According to rev-vdW-DF2, the reaction Si3H8* → SiH3SiH2* + SiH3* on Ni/Si-terminated NiSi(010) (axes b < a < c) has a breaking Si–Si bond length in the transition state of 2.65 Å, a magnitude of the imaginary frequency at the transition state in the rigid-slab approximation of 212 cm^-1, a net atomic Bader charges summed over the adsorbate in the transition state of -0.37 e and a zero-point energy contribution to the forward activation barrier of -0.12 eV.